a mean-field microkinetic model on rev-vdW-DF2 (worse than guessing on published processes) run on NiCl2/CH3OH thermal ALD process for Ni on Ni(111), doses: 10 Pa for 2 s then 100 Pa for 10 s, with 5 s purges (remark: this model missed its lab check; growth may be false or begin too cold, as the functionals may put it too far downhill; may miss an oxide, with no Hubbard U; by-products leave only because the model's crowding weakens their binding; unlimited, CVD-like growth from an endless supply of gas) finished: net growth per cycle (GPC) of Ni at 400 °C = 2.4 atoms/nm²